Calculated properties

When the gas-phase reaction GeMe(NMe2)3 → Ge(NMe2)3 + Me is calculated with PBE0-D3(BJ), the Ge-C distance to the leaving ligand in the reactant is 1.941 Å, the total Wiberg-Mayer bond order to the leaving ligand is 0.88, the relaxed force constant of the bond that breaks is 261 N/m, the Bader charge on the leaving ligand in the reactant is -0.38 e and the electronic dissociation energy to unrelaxed fragments is 372 kJ/mol.